Simulation summary

Task: estimate the DFT (PBEsol) result for an yttrium-on-zirconium substitution in ferroelectric orthorhombic zirconia (on 1 of 8 sublattice sites).
Answer: total spin moment ms of the cell 0.984 μB and max. atomic spin moment ms 0.152 μB

Q: What does rVV10 give for the neutral iodine vacancy (site 3 of 4) in orthorhombic MoI3 (molybdenum triiodide) (space group Pmmn) (cell size N_atoms = 32)?
A: The total spin moment ms of the cell is 1 μB and the max. atomic spin moment ms is 1.948 μB.

Q: What does r2SCAN meta-GGA give for an arsenic-on-tellurium substitution (next to 1 Bi and 5 Sb) in a sheet of BiSb3Se4Te2 (on 1 of 4 sublattice sites) (remark: doubtful: the moment doesn't fit the electron count, so bands are partly filled on this k-mesh)?
A: The total spin moment ms of the cell is 0.768 μB and the max. atomic spin moment ms is 0.107 μB.

Task: estimate the DFT-LDA result for a neutral Ga-on-As antisite in chalcopyrite GaAlAs2 (space group I-42d) (40-atom cell).
Answer: total spin moment ms of the cell 0.000 μB and max. atomic spin moment ms 0.000 μB

Q: What does HSE06 hybrid DFT give for a nitrogen-on-oxygen substitution (site 1 of 3) in orthorhombic V2Sr3O5H2 (space group Immm) (5% N-doped) (remark: not the ground state)?
A: The total spin moment ms of the cell is 15 μB and the max. atomic spin moment ms is 1.486 μB.

Task: estimate the DFT (PBEsol) result for an oxygen-on-chlorine substitution (next to 1 Au) in tetragonal cesium copper gold chloride (Cs2CuAuCl6) (space group I4/mmm) (on 1 of 18 sublattice sites).
Answer: total spin moment ms of the cell 1 μB and max. atomic spin moment ms 0.426 μB

Q: What does DFT (PBEsol) give for a manganese-on-hafnium substitution in orthorhombic strontium hafnate (space group Pnma) (on 1 of 8 sublattice sites)?
A: The total spin moment ms of the cell is 3 μB and the max. atomic spin moment ms is 2.526 μB.

Task: estimate the DFT (PBEsol) result for a gallium-on-silicon substitution in langasite Ba3Fe3Si2NbO14 (on 1 of 4 sublattice sites) (remark: not the ground state).
Answer: total spin moment ms of the cell 29 μB and max. atomic spin moment ms 3.667 μB

Q: What does N12 give for a neutral S vacancy (next to 2 Hf and 1 Ti) in HfTiS4 (space group P21/m) (36-atom cell)?
A: The total spin moment ms of the cell is 0.002 μB and the max. atomic spin moment ms is 0.001 μB.

Q: What does PBEsol+SOC give for Ti substituting for Si in Ni2SiO4 (space group Fd-3m) (1 in 4)?
A: The total spin moment ms of the cell is 15.98 μB, the max. atomic spin moment ms is 1.545 μB and the maximum absolute local orbital moment is 0.148 μB.

Task: estimate the r2SCAN+rVV10 result for the neutral gallium vacancy (next to 1 In and 3 S) in trigonal Ga4In4S3Se5 (space group P3m1) (cell size N_atoms = 48) (remark: doubtful: the moment doesn't fit the electron count, so bands are partly filled on this k-mesh).
Answer: total spin moment ms of the cell 0.625 μB and max. atomic spin moment ms 0.051 μB

Q: What does r2SCAN meta-GGA give for a lutetium-on-barium substitution in triclinic barium lanthanum ruthenium oxide (Ba2LaRuO6) (space group P-1) (on 1 of 6 sublattice sites) (remark: not the ground state)?
A: The total spin moment ms of the cell is 8 μB.

Q: What does r2SCAN+rVV10 give for the neutral lead vacancy in orthorhombic Pb2FeTaO6 (lead iron tantalate) (space group Amm2) (cell size N_atoms = 30) (remark: not the ground state)?
A: The total spin moment ms of the cell is 13 μB and the max. atomic spin moment ms is 3.912 μB.

Q: What does rSCAN give for the neutral silicon vacancy (site 4 of 7) in orthorhombic tin silicide (Sn5Si7) (space group Pmm2) (cell size N_atoms = 24)?
A: The total spin moment ms of the cell is 0.094 μB and the max. atomic spin moment ms is 0.021 μB.

Task: estimate the DFT (PBEsol) result for the neutral rubidium vacancy in orthorhombic rubidium lead telluride (Rb2PbTe2) (space group Ibam) (cell size N_atoms = 30) (remark: doubtful).
Answer: total spin moment ms of the cell 0.450 μB and max. atomic spin moment ms 0.050 μB

Task: estimate the BEEF-vdW result for a gadolinium-on-strontium substitution in tetragonal strontium titanate (on 1 of 8 sublattice sites) (remark: doubtful).
Answer: total spin moment ms of the cell 6.565 μB and max. atomic spin moment ms 6.706 μB

Task: estimate the DFT (PBEsol) result for a germanium-on-boron substitution in monoclinic BaBOF3 (space group P21/c) (on 1 of 8 sublattice sites).
Answer: total spin moment ms of the cell 1 μB and max. atomic spin moment ms 0.167 μB

Task: estimate the r2SCAN+rVV10 result for Ge substituting for B in Be2H4BNO3F2 (space group R3) (1 in 4).
Answer: total spin moment ms of the cell 1 μB and max. atomic spin moment ms 0.149 μB

Q: What does DFT (PBEsol) give for a sulfur-on-fluorine substitution (site 1 of 2) in tetragonal CdBa2Se2F2 (space group P-4m2) (on 1 of 8 sublattice sites)?
A: The total spin moment ms of the cell is 0.988 μB and the max. atomic spin moment ms is 0.296 μB.

Q: What does PBEsol+U give for an iron-on-zinc substitution in stannite-type copper zinc germanium selenide (on 1 of 4 sublattice sites)?
A: The total spin moment ms of the cell is 4 μB and the max. atomic spin moment ms is 3.627 μB.

Q: What does r2SCAN meta-GGA give for a neutral B interstitial in GaAlBAs3 (space group Cm) (36-atom cell) (remark: doubtful)?
A: The total spin moment ms of the cell is 0.444 μB and the max. atomic spin moment ms is 0.029 μB.

Task: estimate the r2SCAN meta-GGA result for a chromium-on-niobium substitution in monoclinic NbAs2 (niobium diarsenide) (space group C2/m) (6.25% Cr-doped).
Answer: total spin moment ms of the cell 1.01 μB and max. atomic spin moment ms 2.362 μB

Task: estimate the MS0 result for Na substituting for Sr (10-fold site) in Sr3V2O8 (space group R-3m) (1 in 6).
Answer: total spin moment ms of the cell 1 μB and max. atomic spin moment ms 0.186 μB

Q: What does r2SCAN meta-GGA give for the neutral nitrogen vacancy (site 4 of 8) in trigonal scandium indium aluminum nitride (ScInAl6N8) (space group P3m1) (cell size N_atoms = 48) (remark: doubtful: the moment doesn't fit the electron count, so bands are partly filled on this k-mesh)?
A: The total spin moment ms of the cell is 0.625 μB and the max. atomic spin moment ms is 0.030 μB.